Calculated properties

compound, symmetry, system, method, remark, result
third transition state in the aqueous cleavage of the Si-Si bond of Si(OH)3-Si(OH)3 (a cluster model of silicon) by HF2⁻, -, "3 further explicit waters, etchant at 1 mol/L, associative path; at this point: H transfer", ωB97M-V/SMD//B3LYP-D4, -, intrinsic atomic orbital charge on the central Si 1.96 e; intrinsic atomic orbital charge on the leaving Si 1.14 e
reaction HCOOH* → HCO* + OH* on Ru(0001) precovered with 1.9 (MeCp) per nm², -, 1.59 nm² cell, optB88-vdW//rev-vdW-DF2, not checked against measurements; an adsorbed state may be short-lived, reaction energy (each species adsorbed separately) -0.64 eV
O-vacancy defect near the interface between GeO2 and Ge(111), -, "4.7 Å into the amorphous GeO2 from interface 1, at a site bonded to 2 Ge", HISS, one site in one model; shallow levels aren't counted, stable charge across the gap of Ge 0.00 e
zinc blende AlAs, F-43m, "vacancy–hydrogen complex (V_{Al}–H_{i}), charge -2, C3v symmetry", r2SCAN, -, "bond length H-As (at the defect, 64-site cell, one k-point) 1.510 Å; net spin moment 0 μB"
amorphous-phase InGaZnO4, -, "O atom (bonded to 2 In and 1 Ga; 3.07 Å from the defect) at an O vacancy with one H 3.4 Å away (charge -1; as H on metal; the missing O was bonded to 3 In and 1 Ga; the metals nearest to the vacant site are Ga at 1.5 Å, Zn at 1.9 Å, Ga at 2.2 Å, Zn at 3.2 Å and Ga at 3.3 Å)", HSE06 on r2SCAN geometries, "such values missed their lab check; a learned potential made the glass; metals trap two of the electrons, and in HSE06 such forms are almost never as stable as charge +1", quadrupole coupling C_Q of ¹⁷O -5.64 MHz
hydroxylated α-Al2O3 (0001) facet with bridge-bonded OH at a surface concentration of 15.3/nm², -, "C atom (in a molecule with no bond to the surface; bonded to H, 2 C and Ru; one of 5 alike) of intact adsorbed (2,4-dimethylpentadienyl)(ethylcyclopentadienyl)ruthenium, coverage 0.73 per nm²", r2SCAN ΔSCF on r2SCAN+rVV10 geometries, not checked against measurements, "core-level C 1s binding-energy shift (relative to C bonded to H, 2 C and Ru in gaseous Ru(EtCp)(dmpd), a mean over 5 such atoms) -0.86 eV; initial-state part of the C 1s shift (relative to C bonded to H, 2 C and Ru in gaseous Ru(EtCp)(dmpd), a mean over 5 such atoms) -0.24 eV; final-state (screening) part of the C 1s shift (relative to C bonded to H, 2 C and Ru in gaseous Ru(EtCp)(dmpd), a mean over 5 such atoms) -0.62 eV"
added oxygen atom in amorphous Ru50Ti50, -, mean over cells, r2SCAN on a learned potential's geometries, a learned potential made the glass, mean hop length along the easiest endless path 1.3 Å
monoclinic ZrO2, P21/c, "niobium–oxygen complex (Nb_{Zr}–O_{i}), charge 0, spin 1/2, about C1 symmetry, nucleus: O with 2 O at 2.03 to 2.31 Å and 3 Zr at 2.12 to 2.36 Å, part of the defect and with the most spin", r2SCAN on HSE06 geometries, this charge is never the stable one, quadrupole coupling eQVzz/h of ¹⁷O -7.78 MHz; net spin on the atom (in its Voronoi cell) 0.562 electrons
monoclinic HfO2, P21/c, "F on O's site next to Sc on Hf's site, in its lowest form at each charge", HSEsol, the supercell may bias an open shell's anisotropy; not checked against measurements, "slope of the formation energy with tensile biaxial strain in the (001) plane (charge -1, Fermi level at the valence band top) -29 meV/%; slope of the formation energy with tensile strain under uniaxial stress along [100] (charge -1, Fermi level at the valence band top) -84 meV/%"
the aqueous cleavage of the Ga-O bond of Ga(OH)2(H2O)-OSi(OH)3 (a cluster model of a silicate of Ga) by HF with H3O⁺, -, "3 further explicit waters, etchant at 1 mol/L, its parts already together, a path on which the metal first binds the new group", ωB97M-V/SMD//B3LYP-D4, "this method missed its lab check; the metal has fewer neighbors than in many solids, so may react far more easily than its film; the metal may hold too few waters; ωB97M-V's barriers on metals are below measured ones; forms with a further bridge, which can be much lower, were left out", "Gibbs energy barrier at 25 °C (largest rise from the reactants or any minimum reached first) 45.9 kJ/mol; log10 of the Eyring rate per bond in s⁻¹ (25 °C, 1 mol/L of preassociated etchant) 4.8"
Cu(CH3CH(CH3)NC(CH3)NC(CH3)CH3) adsorbed on Al/Cu-terminated θ-CuAl2(101), -, -, rev-vdW-DF2, -, net Bader charge on the adsorbate -2.11 e; work function change on adsorption (one adsorbate per 1.88 nm²) -0.64 eV; highest harmonic wavenumber of the adsorbate 3150 cm-1
cubic In2O3, -, "tellurium atom occupying an oxygen lattice site (Te_{O}), net spin 1 μB at charge +3 and 0 μB at charge +2, in a metastable form at charge +2", r2SCAN, "it has rearranged away from the named sites; one charge is never the lowest (negative U); the host also self-traps holes; from an extrapolated curve; such barriers missed their lab check, and real ones can be far lower", classical capture barrier from the configuration-coordinate curves (hole capture at charge +2) 0.00 eV; Marcus capture barrier (hole capture at charge +2) 0.01 eV